DFT results

Calculations on TlRhF₆ (#148) with r2SCAN+SOC yield a ΔH_f of -1.88 eV/atom.
Calculations on BaCaZnBiAs (Cmc21) with DFT-r2SCAN yield a ΔH_f of -1.01 eV/atom.
With rMS-RPBEl, we obtain for BaMnSnSb (Cmcm) (remark: doubtful: it includes the strain energy of another functional's geometry) a ΔH_f of -0.48 eV/atom.
With DFT-HSE06, we obtain for GaAl₂N₂Sb (#8) (remark: doubtful: it includes the strain energy of another functional's geometry) a ΔH_f of -0.49 eV/atom.
With BEEF-vdW, we obtain for Ba2SbZnN (P4/mmm) a ΔH_f of -0.35 eV/atom.
Calculations on ordered P₂Se₀.₅S₀.₅ (#2) with DFT (LDA) (remark: doubtful: it includes the strain energy of another functional's geometry) yield a ΔH_f of 0.00 eV/atom.
Calculations on MgGa₂GeN₄ (#121) with DFT-r2SCAN yield a ΔH_f of -0.67 eV/atom.
Calculations on AgNiIn₃ (#156) with DFT-HSE06 (remark: doubtful: it includes the strain energy of another functional's geometry) yield a ΔH_f of -0.11 eV/atom.
Calculations on CdHg₃H₄Br₄ (#1) with PET-OMat-S (machine-learned potential) yield a ΔH_f of -0.40 eV/atom.
Calculations on MnCoIrSn (#47) with OFR2 yield a ΔH_f of -0.11 eV/atom.
With PET-OMat-S (machine-learned potential), we obtain for CaYPS (#160) a ΔH_f of -1.82 eV/atom.
With rSCAN, we obtain for TaHfMo₄ (#164) (remark: doubtful: it includes the strain energy of another functional's geometry) a ΔH_f of -0.04 eV/atom.
Calculations on NaIH₆ (#166) with PBEsol+SOC yield a ΔH_f of 0.69 eV/atom.
Calculations on AuSbSn (#216) with DFT-PBEsol yield a ΔH_f of -0.07 eV/atom.
With WC, we obtain for HfZrS3Se (Pm) (remark: doubtful: it includes the strain energy of another functional's geometry) a ΔH_f of -1.54 eV/atom.
Calculations on Cu₂Ga₂Al (#164) with DFT-HSE06 (remark: doubtful: it includes the strain energy of another functional's geometry) yield a ΔH_f of -0.08 eV/atom.